DFT results

| crystal | functional | remark | result |
|---|---|---|---|
| Sb-S-Ga-Si glass (30 at.% S, 13 at.% Ga and 7 at.% Si, balance Sb) | r2SCAN+rVV10 | a learned potential made the glass; the alloy has partly unmixed; this method failed its lab check; its conductivities tend to be low | thermal conductivity at 600 K from Allen-Feldman theory 0.161 W m⁻¹ K⁻¹ |
| glassy Co-Ni-P (20 at.% Ni and 15 at.% P, balance Co) | r2SCAN | a learned potential made the glass; some cells are partly ordered | constant-volume specific heat (harmonic approximation, 500 K) 0.440 J/g·K; constant-volume specific heat (harmonic approximation, 600 K) 0.445 J/g·K |
| SiYON glass (32.7 at.% Si, 9.2 at.% Y, 15.7 at.% O and 42.4 at.% N) | r2SCAN+rVV10 | a learned potential made the glass | constant-volume specific heat (harmonic approximation, 100 K) 0.179 J/g·K; constant-volume specific heat (harmonic approximation, 150 K) 0.303 J/g·K; constant-volume specific heat (harmonic approximation, 200 K) 0.412 J/g·K; constant-volume specific heat (harmonic approximation, 250 K) 0.505 J/g·K; constant-volume specific heat (harmonic approximation, 300 K) 0.582 J/g·K; constant-volume specific heat (harmonic approximation, 400 K) 0.696 J/g·K |
| glassy Ni-Au-B (22 at.% Au and 17 at.% B, balance Ni) | r2SCAN | a learned potential made the glass; the alloy has partly unmixed | constant-volume specific heat (harmonic approximation, 100 K) 0.167 J/g·K; constant-volume specific heat (harmonic approximation, 150 K) 0.216 J/g·K; constant-volume specific heat (harmonic approximation, 200 K) 0.244 J/g·K; constant-volume specific heat (harmonic approximation, 250 K) 0.262 J/g·K; constant-volume specific heat (harmonic approximation, 300 K) 0.273 J/g·K; constant-volume specific heat (harmonic approximation, 400 K) 0.287 J/g·K |